Q: What does hybrid DFT (HSE06) give for a Ga dangling bond (backed by three N) with added S near the interface of SiO2 on the polar faces of GaN (0.7 Å into the GaN from interface 1, the Ga face, (0001), of GaN against SiO2) (remark: one site in one model; the passivant also bonds to other atoms; this method missed its lab check)?
A: The isotropic part of the 33S hyperfine tensor at the atom with the largest spin, charge state 0 is 26.9 MHz.

Q: What does hybrid DFT (HSE06) give for an N dangling bond (backed by two Si) with S in place of the N near the interface of Si3N4 on the polar faces of GaN (2.5 Å into the amorphous Si3N4 from interface 2, the N face, (000-1), of GaN against Si3N4) (remark: one site in one model; this method missed its lab check)?
A: The isotropic part of the 33S hyperfine tensor at the atom with the largest spin, charge state +1 is 63.4 MHz.